## CeTe3 (cerium tritelluride) (Cmcm, no. 63)
BEEF-vdW results
local spin moment on Ce: 0.92 μ_B